First-principles data

Task: estimate the r²SCAN result for the (100) facet of orthorhombic Au1 Ca1 In1 in Pnma (3.6 Å thick).
Answer: γ_surf 0.82 J m-2

Task: estimate the SevenNet-0 (machine-learned potential) result for the (100) surface of D022 NbAl3 in I4/mmm (3.8 Å film).
Answer: γ_surf 1.77 J m-2

Task: estimate the HSE12 result for the (101) facet of tetragonal Nb2 Si2 Ta1 in P4/mbm (12.3 Å thick) (remark: doubtful: it includes the strain energy of another functional's geometry).
Answer: γ_surf 2.77 J m-2

Task: estimate the r²SCAN result for the (11-20) facet of hexagonal Be1 Na1 P1 in P6₃/mmc (9.2 Å thick).
Answer: γ_surf 1.03 J m-2

Task: estimate the HSE result for the (001) surface of In3Se2S2 in C2/m (6.6 Å film) (remark: doubtful: it includes the strain energy of another functional's geometry).
Answer: γ_surf 0.22 J m-2

Q: What does SevenNet-l3i5 (machine-learned potential) give for the (001) facet of monoclinic Pt1 Rh1 Sr4 in C2/c (5.6 Å thick)?
A: The γ_surf is 0.12 J m-2.

Q: What does GGA-PBEsol give for the (11-20) facet of rhombohedral Hg1 O2 Zn1 in R-3m (8.0 Å thick)?
A: The γ_surf is 0.48 J m-2.

Q: What does r2SCAN+rVV10 give for the (010) facet of monoclinic Hf1 Nb1 Ni1 Si2 in C2/m (5.7 Å thick)?
A: The γ_surf is 2.80 J m-2.

Q: What does MACE-MPA-0 (machine-learned potential) give for the (101) facet of tetragonal Au4 Pt1 Sc5 in P4/mmm (9.9 Å thick)?
A: The γ_surf is 1.24 J m-2.

Task: estimate the PET-OMat-S (machine-learned potential) result for the (010) facet of monoclinic Co2 La3 Ni4 in C2/m (5.9 Å thick).
Answer: γ_surf 1.32 J m-2

Task: estimate the HSE result for the (010) facet of monoclinic Al1 Ca2 Ga3 in Cm (4.5 Å thick) (remark: doubtful: it includes the strain energy of another functional's geometry).
Answer: γ_surf 0.94 J m-2

Q: What does r2SCAN+rVV10 give for the (001) facet of monoclinic Br1 Cl2 Li1 Mg1 in P2₁/m (9.0 Å thick)?
A: The γ_surf is 0.36 J m-2.